Simulation summary

crystal; space group; theory; shear modulus [GPa]; Young's modulus [GPa]; Poisson ratio; density [g/cm³]; hydrostatic bulk modulus [GPa]; universal anisotropy index
Sr6RhPt2; P-31m; r2SCAN; 14.0; 36.5; 0.31; 5.13; 31.3; 0.33
TiCoPtAl; F-43m; r2SCAN; 90.3; 234; 0.29; 9.78; 189; 0.99